Simulation summary

Formula; Symmetry; Functional; Result
PdIn2Se4; R-3m; r2SCAN+rVV10; "density 5.91 g/cm³; energy above competing phases 67 meV/atom; cohesive energy 3.46 eV/atom; states at Fermi level 0.28 per eV per atom"
FeRu4AlB2; P-6m2; r²SCAN; formation energy -0.21 eV per atom